Simulation summary

monoclinic Hf2Y4As5P in Cm, +1.2% strain applied along the [010] axis; MACE-MPA-0 (machine-learned potential); volume 22.6 Å³ per atom
tetragonal SnMg2SiN4 in I-42m, 4.5 GPa; DFT-PBEsol; hole mass (harmonic mean over directions) 1.429 m_e